Computed values

## SnS2O6F2 (P21/c), (10-2) surface
r2SCAN+rVV10 results
surface energy per unit area: 0.23 J m⁻²

## (021)-oriented thorium digermanide surface (Cmcm)
r²SCAN results
surface energy per unit area: 0.86 J m⁻²

## Ti<sub>4</sub>Co<sub>7</sub>Ge<sub>6</sub> (Im-3m)
r²SCAN results
volume: 13.0 Å³ per atom

## Nb<sub>3</sub>C<sub>2</sub> (C2/m)
r2SCAN+rVV10 results
net transport spin polarization along the majority-spin direction: 0.00 %
rms electron velocity at the Fermi level: 3.70 10⁵ m/s
minimum plasma energy ħω_p over all directions: 3.36 eV
ρλ product: 14.5 10⁻¹⁶ Ω m²
product of bulk resistivity and mean free path along the most favourable axis: 11.5 10⁻¹⁶ Ω m²
ρλ along the worst axis: 16.9 10⁻¹⁶ Ω m²

## Ho5SiS5 (Cm), (10-1) surface
r²SCAN results
surface energy per unit area: 0.65 J m⁻²

## InSb3S6 (R3m)
r2SCAN+rVV10 results
volume: 23.9 Å³ per atom

## NdTeF (P4/nmm)
r²SCAN results
lattice thermal conductivity κ<sub>a</sub> at room temperature from r2SCAN BTE calculations: 3.04 W/mK
lattice thermal conductivity along the b axis at room temperature (BTE, r2SCAN): 3.04 W/mK
κ<sub>L</sub> along c at room temperature (r2SCAN-BTE): 1.66 W/mK
r2SCAN BTE mean free path Λ<sub>50</sub> at 50% thermal conductivity accumulation at room temperature: 9.9 nm
isotopically pure average lattice thermal conductivity at room temperature (r2SCAN, BTE): 2.62 W/mK
fractional four-phonon contribution to the inverse lifetime of heat-carrying phonons at room temperature from Boltzmann transport theory at the r2SCAN level: 9.1 %

## AlICl2 (C2/m)
r2SCAN+rVV10 results
volume: 33.4 Å³ per atom

## MgNiAl<sub>3</sub> (P2<sub>1</sub>/m)
r²SCAN results
magnetization M: 0.00 μ_B/atom

## MnCoGa (P4/mmm)
r²SCAN results
formation energy: -0.22 eV per atom

## CuHgMn<sub>2</sub>O<sub>6</sub> (C2/m)
Boltzmann equation in r2SCAN+U results
remark: without scattering by spins
lattice thermal conductivity anisotropy κ<sub>max</sub>/κ<sub>min</sub> at room temperature (r2SCAN+U, BTE): 5.55
lattice thermal conductivity along the least conductive direction at room temperature (BTE, r2SCAN+U): 7.77 W/mK
mean phonon thermal conductivity κ<sub>ph</sub> at room temperature calculated using r2SCAN with a Hubbard U correction: 24.55 W/mK

## Mg2Ga2Te2S3 (P-3m1)
strained cells' stresses (r2SCAN+rVV10) results
P-wave modulus (AMSET input): 67 GPa

## Mg2Pd5Sn (Pbam)
r²SCAN results
bulk modulus B<sub>0</sub>: 136 GPa

## Ti<sub>3</sub>Mo (Cmcm)
r²SCAN results
formation energy: -0.01 eV per atom

## Magnéli phase tetravanadium heptoxide
r2SCAN+U with independent particles and r2SCAN+U's gap results
difference in optical absorption threshold between polarizations: 0.17 eV
independent-particle electronic dielectric constant: 11.36
absorption coefficient at 589 nm: 13.77 per μm
theoretical maximum solar cell efficiency for a film 30 nm thick: 1.64 %

## wolframite indium orthotantalate (P2/c)
HSE06 results
computed energy band gap: 5.35 eV